clean m-ZrO2(-111), O atom (bonded to Mo) of intact adsorbed MoO2Cl2, θ = 0.75 nm⁻² by r2SCAN ΔSCF on r2SCAN+rVV10 geometries (remark: its lab check passed, but had no case like this; at best metastable, as a reacted form is lower) -> O 1s core ionization energy (relative to the vacuum level of the surface with no adsorbate, calibrated using one experimental peak) 535.91 eV, oxygen 1s core-electron binding energy shift (ΔCEBE) from the same level in the substrate 0.76 eV, ΔBE_initial(O 1s) vs. substrate peak 0.96 eV, core-hole screening contribution to the O 1s BE shift relative to the substrate signal -0.20 eV
the Σ19 (331)[1-10] symmetric tilt grain boundary in fluorite NiSi2 by r2SCAN -> maximum interstitial hole radius (hole center to nearest nucleus) 2.45 Å
gaseous (cyclopentadienyl)tris(dimethylamido)titanium (TiCp(NMe2)3), C atom (bonded to 3 H and N; one of 6 alike), molecule in vacuo by r2SCAN on r2SCAN+rVV10 geometries -> atoms-in-molecules (AIM) charge on C in the ground state 0.38 e, net Bader charge of the core-ionized carbon atom, core-hole charge included -0.76 e, difference between the highest and lowest initial-state C 1s shifts of like atoms 0.17 eV
amorphous 1:2:1 indium-gallium-zinc oxide, O atom (bonded to 1 Ga and 2 Zn; 2.87 Å from the defect) at an O vacancy (charge +2; the missing O was bonded to 3 Ga; nearest metals Ga at 2.5 Å, Ga at 2.7 Å, Ga at 3.3 Å, Zn at 3.3 Å and Zn at 3.4 Å) by LAK on r2SCAN geometries (remark: such values missed their lab check; a learned potential made the glass; includes a lasting rearrangement of the glass) -> oxygen-17 quadrupolar coupling C_Q 4.07 MHz
isolated system of one neutral phosphorus atom and one neutral germanium atom, lowest-energy state found, with respect to the isolated atoms by scalar-relativistic PBE0 (remark: not checked against measurements) -> interaction potential at an internuclear distance of 1.1 Å 47.69 eV, interaction potential at an internuclear distance of 1.2 Å 30.56 eV, interaction potential at an internuclear distance of 1.3 Å 18.73 eV, interaction potential at an internuclear distance of 1.4 Å 10.57 eV, interaction potential at an internuclear distance of 1.5 Å 5.059 eV, interaction potential at an internuclear distance of 1.6 Å 1.451 eV
dissociative electron ionisation of an isolated LaH2(OH) molecule giving neutral LaH(OH), H⁺ and 2 outgoing electrons by PBE0-D3(BJ)//ωB97X-D3(BJ) (remark: not checked against measurements) -> thermochemical threshold at 0 K 16.36 eV
bare Mo(110), N atom (bonded to N and O, and to 2 Mo of the surface) of intact adsorbed N2O, coverage 0.89 per nm² by r2SCAN+rVV10 (remark: at best metastable, as a reacted form is lower) -> r(N-N) 1.37 Å, d(N–O) 1.46 Å, shortest N(adsorbate)–Mo(surface) bond length 2.12 Å, d_max(N–Mo) to the surface 2.13 Å, height above the topmost non-hydrogen atom of the adsorbate-free surface 1.5 Å
underdense amorphous InGaZnO4 of density 4.75 g/cm³, Zn atom (neighbours O at 1.88, 1.97 and 1.98 Å; H at 1.74 Å; nearest metal In at 2.99 Å; 1.74 Å from the defect) at an O vacancy holding one H (charge +1; as H on metal; the missing O was bonded to 1 In, 1 Ga and 1 Zn; nearest metals In at 2.0 Å, Zn at 2.0 Å, Ga at 3.4 Å, In at 3.6 Å and Zn at 4.1 Å) by LAK on r2SCAN geometries (remark: such values missed their lab check; a learned potential made the glass) -> ⁶⁷Zn quadrupolar coupling constant C_Q -19.4 MHz, EFG asymmetry parameter η 0.81